DFT results

Within HSE06, a C atom (bonded to 4 Si at 1.86 to 1.92 Å; 2.4 Å from the defect's centre; 3.3 Å into the 4H-SiC from the interface at the C face (000-1) of 4H-SiC) at interstitial H (charge -1; 2.1 Å into the 4H-SiC from the interface at the C face (000-1) of 4H-SiC) in a stack of nitrided SiO2 on the polar faces of 4H-SiC (remark: one small model of the interface) is found to have a net charge on C from ground-state IAO population analysis of -1.07 e.